Calculated properties

| Compound | Symmetry | Method | Result |
|---|---|---|---|
| AgTaI6 | R-3, No. 148 | DD-r2SCANH with spin-orbit coupling | calculated band gap 1.18 eV |
| CsNaGa2Sb7As | Pmn2_1, No. 31 | r2SCAN+rVV10 | calculated band gap 0.50 eV |
| SrMg3Ga2 | P6/mmm, No. 191 | r2SCAN meta-GGA | shear modulus 28 GPa; Young's modulus 68 GPa |
| KAu2 | Fd-3m, No. 227 | DFT (PBEsol) | calculated band gap 0.00 eV |